First-principles data

cubic CsH [Fm-3m, #225] (constrained to the RbH lattice) was studied in WC, where its bulk modulus equals 18 GPa. Measurements on unstrained CsH (6-coordinated) find a bulk modulus of 8 GPa.

tetragonal Al2GaIn2As5 [I-4m2, #119] (constrained to the In2GaAl2Sb5 lattice) was studied in DFT-r2SCAN, where its bulk modulus equals 17 GPa.

Within rVV10, ZrCu4Al8 [I4/mmm] is found to have a bulk modulus of 111 GPa.

Within DFT-r2SCAN, rhombohedral Cd4MgS3Se2 [R3m, #160] is found to have a bulk modulus of 56 GPa.

tetragonal Mg4RbSb3 [P4/mmm, #123] was studied in PBE0, where its bulk modulus equals 23 GPa.

tetragonal Zn6NbMn [P4/mmm, #123] was studied in DFT-PBEsol, where its bulk modulus equals 127 GPa.

rhombohedral SrGeF [R-3m, #166] was studied in PET-MAD-S 1.6 (machine-learned potential), where its bulk modulus equals 60 GPa.

Within PET-OMat-S (machine-learned potential), tetragonal CoMn3 [I4/mmm, #139] is found to have a bulk modulus of 120 GPa.